Simulation summary

NpCo2 (R3m); r2SCAN; mean Bader effective charge QB of Np: 0.88 e; mean Bader effective charge QB of Co: -0.44 e
Hf2N (No. 166); r2SCAN; mean Bader effective charge QB of Hf: 1.02 e; mean Bader effective charge QB of N: -2.04 e
In2Pd3RhLa2 (No. 156); r2SCAN; mean Bader effective charge QB of La: 1.52 e; mean Bader effective charge QB of Rh: -1.00 e; mean Bader effective charge QB of Pd: -0.86 e; mean Bader effective charge QB of In: 0.27 e
MoVC (No. 156); r2SCAN; mean Bader effective charge QB of V: 1.13 e; mean Bader effective charge QB of Mo: 0.50 e; mean Bader effective charge QB of C: -1.63 e
Al2MgO4 (No. 160); r2SCAN; mean Bader effective charge QB of Mg: 1.74 e; mean Bader effective charge QB of Al: 2.58 e; mean Bader effective charge QB of O: -1.73 e
YNiHf2N4 (Cmcm); r2SCAN; mean Bader effective charge QB of Y: 2.01 e; mean Bader effective charge QB of Ni: 0.44 e; mean Bader effective charge QB of Hf: 2.31 e; mean Bader effective charge QB of N: -1.77 e
Zr4CoSn (P4/mcc); r2SCAN; mean Bader effective charge QB of Zr: 0.86 e; mean Bader effective charge QB of Co: -2.04 e; mean Bader effective charge QB of Sn: -1.42 e
CuCeTeS (No. 14); r2SCAN; mean Bader effective charge QB of Ce: 1.78 e; mean Bader effective charge QB of Cu: 0.25 e; mean Bader effective charge QB of Te: -0.83 e; mean Bader effective charge QB of S: -1.21 e
BeK2O2 (No. 14); r2SCAN; mean Bader effective charge QB of K: 0.82 e; mean Bader effective charge QB of Be: 1.72 e; mean Bader effective charge QB of O: -1.68 e
HgAgSr2 (No. 38); r2SCAN; mean Bader effective charge QB of Sr: 1.30 e; mean Bader effective charge QB of Ag: -1.23 e; mean Bader effective charge QB of Hg: -1.36 e
ordered CoPdAs0.5P0.5 (No. 99); r2SCAN; mean Bader effective charge QB of Co: 0.14 e; mean Bader effective charge QB of Pd: 0.02 e; mean Bader effective charge QB of As: -0.14 e; mean Bader effective charge QB of P: -0.20 e
diaspore (AlO(OH)) (Pnma); r2SCAN; mean Bader effective charge QB of Al: 2.59 e; mean Bader effective charge QB of O: -1.61 e; mean Bader effective charge QB of H: 0.64 e
Ag2CeTl2Se4 (No. 12); r2SCAN+rVV10; mean Bader effective charge QB of Tl: 0.57 e; mean Bader effective charge QB of Ag: 0.23 e; mean Bader effective charge QB of Ce: 1.81 e; mean Bader effective charge QB of Se: -0.85 e
WMo2Se6 (P-6m2); r2SCAN+rVV10; mean Bader effective charge QB of W: 1.17 e; mean Bader effective charge QB of Mo: 1.06 e; mean Bader effective charge QB of Se: -0.55 e
CuPd3Sr2Ge4 (No. 115); r2SCAN; mean Bader effective charge QB of Sr: 1.41 e; mean Bader effective charge QB of Pd: -0.60 e; mean Bader effective charge QB of Cu: -0.10 e; mean Bader effective charge QB of Ge: -0.23 e
Ag2LaBaSb2 (No. 164); r2SCAN+rVV10; mean Bader effective charge QB of Ba: 1.31 e; mean Bader effective charge QB of La: 1.50 e; mean Bader effective charge QB of Ag: -0.45 e; mean Bader effective charge QB of Sb: -0.96 e